An O atom occupying a N lattice site (O_N) in BNS2Ti4 (P-3m1) (1 of 4 replaced) was studied in PBEsol, where its cell parameter a equals 3.203 Å, its unit-cell parameter c equals 11.08 Å, its average bond length at the dopant site (6 nearest neighbors) equals 2.160 Å and its volume change per atom equals 0.275 %.

Within PBEsol, Zn2GeSiN4 (Pc) is found to have a cell parameter a of 5.110 Å, a cell length b of 5.342 Å, a unit-cell parameter c of 8.121 Å and a conventional unit cell angle β of 128.9 degrees.

IrAl3 (R-3m) was studied in r²SCAN, where its cell parameter a equals 2.878 Å, its unit-cell parameter c equals 25.19 Å, its crystal density equals 7.531 g cm⁻³, its average nearest-neighbour interatomic distance equals 2.623 Å and its minimum atomic pair distance r_min equals 2.567 Å.

Within r²SCAN, a Ga atom occupying a Mn lattice site (Ga_Mn) in rutile-type F2Mn (1 of 8 replaced) is found to have a cell parameter a of 4.880 Å, a unit-cell parameter c of 3.295 Å, an average bond length at the dopant site (6 nearest neighbors) of 2.137 Å and a volume change per atom of 0.582 %.

Within PBE, SSe2Zn3 (P3m1) is found to have a cell parameter a of 3.988 Å, a unit-cell parameter c of 9.775 Å, a crystal density of 4.763 g cm⁻³, an average nearest-neighbour interatomic distance of 2.418 Å and a minimum atomic pair distance r_min of 2.358 Å.

A N atom occupying an O lattice site (N_O) in Cu2O (Pn-3m) (1 of 8 replaced) was studied in PBE, where its cell parameter a equals 4.316 Å, its average bond length at the dopant site (4 nearest neighbors) equals 1.826 Å and its volume change per atom equals -0.577 %.

Within PBE, a La atom occupying a Ba lattice site (La_Ba) in BaS2Sn (P21/c) (1 of 8 replaced) is found to have a cell parameter a of 6.086 Å, a cell length b of 12.47 Å, a unit-cell parameter c of 6.290 Å, an average bond length at the dopant site (6 nearest neighbors) of 2.977 Å and a volume change per atom of -1.839 %.

Within PBEsol, a Pt atom occupying a Ni lattice site (Pt_Ni) in pyrite-type NiS2 (Pa-3) (1 of 8 replaced) is found to have a cell parameter a of 5.562 Å, an average bond length at the dopant site (6 nearest neighbors) of 2.410 Å and a volume change per atom of 2.286 %.

SnC (P63mc) (under +0.8% of biaxial strain in the (0001) plane) was studied in PBEsol, where its cell parameter a equals 3.585 Å and its unit-cell parameter c equals 11.60 Å.

In experiments on NNb (P63/mmc), a = 2.97, c = 5.55 Å (δ'). In experiments on NNb (cubic, Fm-3m), the density is 8.36 g/cm³ (theoretical density). Within PBEsol, delta′-NNb (P63/mmc) is found to have a cell parameter a of 2.959 Å, a unit-cell parameter c of 5.509 Å, a crystal density of 8.500 g cm⁻³, an average nearest-neighbour interatomic distance of 2.194 Å and a minimum atomic pair distance r_min of 2.194 Å.

Within rev-vdW-DF2, BiSbSe4Sn (R3m) is found to have a cell parameter a of 4.139 Å and a unit-cell parameter c of 39.60 Å.

A sheet of In3GaSe3S was studied in r²SCAN, where its cell parameter a equals 3.911 Å, its cell length b equals 6.808 Å, its average nearest-neighbour interatomic distance equals 2.543 Å, its thickness excluding van der Waals radii equals 5.351 Å and its average bond length from S to its 3 closest atoms equals 2.465 Å.

Mo2S3Se (P3m1) was studied in rev-vdW-DF2, where its cell parameter a equals 3.200 Å and its unit-cell parameter c equals 12.49 Å.

Within PBE, a (11-20)-oriented slab of LaLuO3 (with a thickness of about 8 Å, orientation given in the ordered crystal's own axes) is found to have a cell parameter a of 5.996 Å, a cell length b of 6.519 Å, an average nearest-neighbour interatomic distance of 2.179 Å and a thickness excluding van der Waals radii of 6.017 Å.

In experiments on InSb (F-43m), the density is 5.8 g/cm³. Within PBEsol, InSb (Imm2) is found to have a cell parameter a of 5.576 Å, a cell length b of 5.975 Å, a unit-cell parameter c of 3.207 Å, a crystal density of 7.354 g cm⁻³, an average nearest-neighbour interatomic distance of 3.002 Å and a minimum atomic pair distance r_min of 3.002 Å.

A C atom occupying a N lattice site (C_N) (site 1 of 6) in Al5InN6 (Cm) (1 of 18 replaced) was studied in r²SCAN, where its cell parameter a equals 11.71 Å, its cell length b equals 3.186 Å, its unit-cell parameter c equals 7.492 Å, its average bond length at the dopant site (4 nearest neighbors) equals 2.015 Å and its volume change per atom equals 0.889 %.